Simulation summary

orthorhombic iridium monosilicide [Pnma, #62], helium trapped by the silicon vacancy, He coordinated by 6 Ir and 2 Si by r2SCAN -> shortest He-Ir distance 2.20 Å, shortest He-Si distance 2.85 Å, distance of He from the nearest ideal Si site (a vacated one) 0.42 Å